{"compound": "rhombohedral GeP2S6", "space_group": "R3", "method": "r²SCAN+rVV10", "shear modulus of elasticity [GPa]": 19.0, "modulus of elasticity [GPa]": 46.5, "ν": 0.22, "crystal density [g/cc]": 2.84, "hydrostatic bulk modulus [GPa]": 23.6, "universal anisotropy factor AU": 4.9}